Simulation summary

LAK on r²SCAN geometries gives an O atom (bonded to 1 In, 1 Ga and 1 Zn; 2.63 Å from the defect) at an O vacancy holding two H (charge +2; as one H on metal and a hydroxyl; the missing O was bonded to 2 In and 1 Ga; nearest metals Ga at 1.7 Å, In at 2.0 Å, In at 2.3 Å, In at 3.6 Å and Zn at 4.6 Å) in a-InGaZnO4 at a low density of 4.75 g/cm³ (remark: such values missed their lab check; a learned potential made the glass) a C_Q(¹⁷O) of -3.44 MHz.